Calculated properties

With HSE06 at r2SCAN's lattice, we obtain for a N–vacancy defect pair (N_O–Vac_In) in bixbyite indium oxide (Ia-3) (charge +4, C1 symmetry, local vibrational mode: the highest of 6 found about its light atoms) (remark: its lab check passed, but had no case like this; further local modes may be missing) a harmonic vibrational wavenumber of 1574 cm⁻¹.